Calculated properties

Tm2Au2In [P4/mbm] was studied in PBEsol, where its formation energy from the elements equals -0.8 eV/atom. Within LDA, Ti$_3$VMo$_4$Pd$_4$ [I4mm] (remark: doubtful: it includes the strain energy of another functional's geometry) is found to have a formation energy from the elements of -0.3 eV/atom. Nb$_2$Ta$_2$VAl [C2/m] was studied in PET-MAD-S 1.6 (machine-learned potential), where its formation energy from the elements equals 0.0 eV/atom. Within PBEsol, TiNbRu$_3$Al [Amm2] is found to have a formation energy from the elements of -0.6 eV/atom. Within PET-OMat-S (machine-learned potential), Pd$_3$Ni [I4/mmm] is found to have a formation energy from the elements of 0.0 eV/atom. Within PET-OMAD-S (machine-learned potential), ordered Sr$_{2.5}$Ca$_{0.5}$Zn$_2$ [P4/mmm] is found to have a formation energy from the elements of -0.1 eV/atom. Within SCAN+rVV10, HfZrPt$_{12}$Ag$_2$ [I4/mmm] (remark: doubtful: it includes the strain energy of another functional's geometry) is found to have a formation energy from the elements of -0.6 eV/atom. Sc$_4$Tl$_3$InSe$_8$ [R$\bar{3}$m] was studied in PBEsol, where its formation energy from the elements equals -1.2 eV/atom. Al$_6$AsP$_5$ [R3] was studied in MS2, where its formation energy from the elements equals -0.7 eV/atom. Sn$_2$Ge$_4$Te$_5$S [Pm] was studied in r2SCAN (remark: doubtful: it includes the strain energy of another functional's geometry), where its formation energy from the elements equals -0.1 eV/atom. Within r2SCAN+D3(BJ), Hg6AsP3Cl4 [P1] is found to have a formation energy from the elements of -0.3 eV/atom. Within PET-OMat-S (machine-learned potential), CaAuZn$_3$ [I4mm] is found to have a formation energy from the elements of -0.4 eV/atom.